Calculated properties

Hf₃NbCN₃ (P3m1, no. 156), with the lattice vectors of Hf₃ZrCN₃; GGA-PBEsol; phonon-limited basal-plane resistivity at room temperature 87.34 micro-ohm cm; phonon contribution to the c-axis resistivity at room temperature 32.47 micro-ohm cm; λ_e-ph 0.510; mean free path l_e of conduction electrons at room temperature 4.818 nm
TaMoIrPt (Pmmm, no. 47); r2SCAN meta-GGA; a-axis lattice constant 3.922 Å; lattice parameter b 3.930 Å; unit cell dimension c 3.997 Å; density 17.90 g/cm^3; nearest-neighbor distance averaged over all atoms 2.776 Å
KRbTlI3 (C2/c); HSE06 hybrid DFT; theoretical E_gap 4.13 eV
SiBr₂Cl (C2/m, no. 12); HSE06+D3 (remark: without LO-TO splitting); ω_max(Γ) 593 cm⁻¹
Au₂ZnSb (R3m, no. 160); MACE-MPA-0 (machine-learned potential); elastic stiffness constant C44 35.10 GPa; Voigt-Reuss-Hill Poisson ratio ν_VRH 0.430
LaBr₂ (lanthanum(II) bromide) (R3m, no. 160), biaxial ε_∥ = +1.2%, (0001) plane; r2SCAN+D3(BJ); a-axis lattice constant 4.159 Å; unit cell dimension c 20.60 Å; density 4.824 g/cm^3; nearest-neighbor distance averaged over all atoms 3.052 Å; shortest Br–neighbor distance in the first coordination shell 3.052 Å; maximum distance from Br to its first-shell neighbors 3.053 Å
Ba₂CrNbS₆ (Fm-3m, no. 225); HSE06 hybrid DFT (remark: not the ground state); enthalpy of formation -1.49 eV per atom
BaPt₄Ga (F-43m, no. 216); PET-OMat-S (machine-learned potential); enthalpy of formation -0.46 eV per atom
MgLaRu₂Ge₂ (P4mm, no. 99); r2SCAN meta-GGA; a-axis lattice constant 4.304 Å; unit cell dimension c 6.467 Å; density 7.080 g/cm^3; nearest-neighbor distance averaged over all atoms 2.628 Å
NaFeO₆Br (P312, no. 149), with the lattice vectors of NaFeO₆I; HSE06 hybrid DFT; nearest-neighbor distance averaged over all atoms 1.884 Å; average Br-site bond length (6 nearest neighbors) 1.793 Å
BaCa₂O₃ (Immm, no. 71); r2SCAN meta-GGA; enthalpy of formation -2.96 eV per atom
Hf2AgCu (P4/mmm); WC; volume per atom 17.6 Å³ per atom